{"formula": "low-density non-crystalline InGaZnO4 (mass density 5.24 g/cm³)", "case": "H atom (neighbours Zn at 1.75 Å (which has 2 O), In at 1.78 Å (4 O); nearest O at 2.52 and 2.56 Å) at an O vacancy holding one H (charge -1; as H on metal; the missing O was bonded to 1 Ga and 2 Zn; nearest metals Zn at 1.3 Å, Zn at 1.6 Å, Ga at 1.7 Å, In at 3.1 Å and Zn at 3.5 Å)", "xc": "HSE06 on r2SCAN geometries", "remark": "such values missed their lab check, which had only other elements; a learned potential made the glass; metals trap two of the electrons, and in HSE06 such forms are almost never as stable as charge +1", "NQCC C_Q for ²H [MHz]": 0.063, "asymmetry η_Q of the quadrupole coupling tensor": 0.40}